Calculated properties

| formula | space group | functional | result |
|---|---|---|---|
| LiAcNbN<sub>3</sub> | C2/c, No. 15 | r2SCAN | energy above hull 9 meV/atom; cohesive energy 5.59 eV/atom; density 7.31 g/cm³; formation energy with spin-orbit coupling -1.270 eV/atom |
| Ba<sub>3</sub>As<sub>4</sub> | Fdd2, No. 43 | r2SCAN+rVV10 | shear modulus 19.6 GPa; Young's modulus 50.0 GPa; Poisson ratio 0.28; density 5.16 g/cm³; hydrostatic bulk modulus 37.1 GPa; universal anisotropy index 0.16 |